* (0001)-oriented rhombohedral CsPdGa2 surface [R-3m]: r²SCAN+rVV10 surface energy 0.44 J/m²
* Zr12Au4C9Bi6 [P-31m], (0001) surface: r²SCAN surface energy 0.15 J/m²